Computed values

1. Cu3 Ni7 (C2/m, No. 12), (100) face, thickness t = 12.3 Å: HSE06 calculated bandgap energy 0.0 eV